First-principles data

gallium nitride, Be_Ga-Zn_Ga associate, charge -1, spin 1/2, about C1 symmetry, nucleus: Ga with 4 N at 1.94 to 1.95 Å, 1.95 Å from the atom with the most spin | HSE06 (remark: the isotropic part lacks core polarization) | A_iso(⁶⁹Ga): -101 MHz | ⁶⁹Ga anisotropic hyperfine parameter b (A∥ = a + 2b): -1.04 MHz
monoclinic gallium(III) oxide, N_O-Sn_Ga associate, charge +1, spin 1/2, on the Ga site with 6 O at a mean 2.00 Å and the O site with 3 Ga at a mean 1.87 Å, about Cs symmetry, nucleus: Ga with 6 O at 1.93 to 2.09 Å, 3.42 Å from the atom with the most spin | PBEsol on HSE06 geometries (remark: the isotropic part lacks core polarization) | A_iso(⁶⁹Ga): -7.54 MHz | ⁶⁹Ga anisotropic hyperfine parameter b (A∥ = a + 2b): 0.34 MHz